Calculated properties

Formula & Symmetry & Functional & Froehlich coupling parameter of the electron polaron & Electron-polaron binding energy Eb [meV] & Polaronic electron mass [m0] & Fröhlich coupling constant α for holes & Hole polaron stabilization energy [meV] & Average LO phonon energy [meV] \\
\hline
K1 Nb1 Nd2 O6 & #12 & r2SCAN meta-GGA & 3.72 & 245 & 4.5 & 4.25 & 280 & 63 \\